Calculated properties

HSE06 predicts that the (10-10) surface of Rb2Mo3O9(SeO3) (space group P63) (ending in O (out of MoO4) over half a plane of Se, O, MoO3 (out of MoO4) and MoO2, from the bulk band edges) has an ionization potential of 8.0 eV. r2SCAN+rVV10 with HSE06 band edges gives V_{Hg} in Hg₃CdS₄ (space group I4̄2m, no. 121) (Wyckoff position 4d (0, 0.5, 0.25), growth conditions most favorable for the defect) (remark: further charges may be stable) a formation energy for EF in the middle of the band gap of 1.53 eV. r2SCAN with HSE06 band edges predicts that Li_{Cd} in CdO (space group Fm3̄m, no. 225) (in the growth regime where the defect forms most readily) (remark: further charges may be stable) has a defect formation energy of the +1 charge state for EF at the valence band edge of 1.77 eV and a defect formation energy of the -1 charge state for EF at the valence band edge of 1.94 eV. r2SCAN predicts that the (011) surface of CuSnSbS4 (space group Imma) (ending in Sn over Cu) has a work function of 4.1 eV. HSE06 gives the (010) surface of Ag₃F₈ (space group P2₁/c, no. 14) (F termination above Ag and F, from the bulk band edges) an electron affinity of 8.6 eV. r2SCAN+rVV10 gives the (110) surface of In₂GeSe₄ (space group C2/m, no. 12) (Se termination above In) a surface formation energy of 0.4 J/m². HSE06 gives the (101̄0) surface of Y₂ScN₃ (space group P3̄m1, no. 164) (YN termination above ScN, from the bulk band edges) an ionization potential of 3.7 eV. r2SCAN predicts that the (112) surface of scheelite-type CaZnF₄ (F termination above 2 F, from the bulk band edges) has an ionization potential of 9.2 eV. r2SCAN predicts that the (100) surface of L21 Co₂MnAl (2 Co termination above MnAl) has a work function of 4.3 eV. r2SCAN with HSE06 band edges predicts that V_{O} in BaLu₂O₄ (space group Pnma, no. 62) (4c site (0.07, 0.25, 0.57), most favorable growth conditions for this defect) (remark: further charges may be stable) has a defect formation energy of the +2 charge state for EF at the valence band edge of -5.68 eV, a defect formation energy of the +1 charge state for EF at the valence band edge of -2.73 eV and a defect formation energy of the 0 charge state for EF at the valence band edge of 1.32 eV. HSE06 gives the (112̄12) surface of SrNi(SeO₄)₂ (space group R3̄, no. 148) (O (out of SrNiSe₂O₆) termination above O, SrNiSe₂O₅ (out of SrNiSe₂O₆) and O, from the bulk band edges) an electron affinity of 4.0 eV. r2SCAN predicts that the (100) surface of SrVO2(PO4) (space group P21/c) (ending in O over O and VP) has a Δz of surface O (positive away from the slab center) of -0.19 angstrom.